First-principles data

Be3IrNi (I4mm) by DFT-r2SCAN => electrical resistivity of a square nanowire 8 nm wide at 300 K (r2SCAN) 20.0 μΩ cm
SnCu2Cs2Se4 (Ibam) by DFT-HSE06 => E_form -0.78 eV per atom
Zn2CaN2 (P-3m1) by DFT-r2SCAN => modulus of rigidity (G) 90 GPa, Young's modulus 221 GPa
CsV3O8 (P21/m) by r2SCAN+U => magnetization M 0.00 μ_B/atom